Calculated properties

At the r2SCAN meta-GGA level, an In atom (bonded to 4 O; 3.21 Å from the defect) at interstitial H (charge +1; as a hydroxyl; nearest metals Ga at 2.3 Å, Ga at 2.5 Å, Ga at 2.7 Å, In at 2.9 Å and In at 3.1 Å) in amorphous In-Ga oxide (In:Ga = 1:5) (remark: such values missed their lab check, which had only other elements; a learned potential made the glass) shows a quadrupole coupling C_Q of ¹¹⁵In of -363 MHz and a field-gradient asymmetry η of 0.61.
At the r2SCAN+rVV10 level, an As dangling bond (back-bonded to two Ga) near the Al2O3/As-terminated GaAs(001) interface (0.7 Å into the GaAs from interface 1, the upper As-terminated (001) face of GaAs against Al2O3, total charge 0, reaction: among the atoms of As• + HCl, a step that breaks Cl-H and forms As-H and Al-Cl) (remark: one path at one site in one model; not checked against measurements) shows an energy of the initial state relative to the neutral dangling bond alone and HCl in the gas of 0.27 eV.
At the rev-vdW-DF2 level, the splitting of surface-bound HCOOH into surface-bound COOH and H on the iridium (111) surface already carrying 1.9 ethylcyclopentadienyl ligands per square nanometer (1.61 nm² cell) (remark: this method missed its lab check on clean surfaces' barriers; it binds differently on the clean surface; the clean surface's cell may differ in width) shows an energy of the transition state less that on the clean surface, both relative to the gas of 0.03 eV.
According to RPBE//r2SCAN+rVV10, the reaction N(surface) + 3 HCl(g) → 3 Cl(surface) + NH3(g) on initially bare VN(100) with 3.0 N per nm² removed and 3 Cl put in place of each (0.67 nm² cell) (remark: not checked against measurements; a rebuilt layer, which a real surface needn't reach; its electronic state is in doubt) has a mean reaction energy (from zero up to this coverage) of -1.44 eV and a mean reaction energy (from 1.5 per nm² up to this coverage) of -1.17 eV.